Calculated properties

We ran optB88-vdW//rev-vdW-DF2 on the reaction Ru(Me-amd)(CO)2* → Ru(Me-amd)(CO)* + CO* on Ru(10-15) (Me-amd: N,N'-dimethylacetamidinate) (remark: this method puts whole depositions too far uphill) and found that its reaction energy (each species adsorbed separately) is -0.10 eV.
When the reaction cyclo[CCCH(O)CHCHCH]* + O* → cyclo[CCCCH(O)CHCH]* + OH* on Mo(321) is calculated with r²SCAN+rVV10//rev-vdW-DF2 (remark: not checked against measurements), the reaction energy (each species adsorbed separately) is 0.76 eV.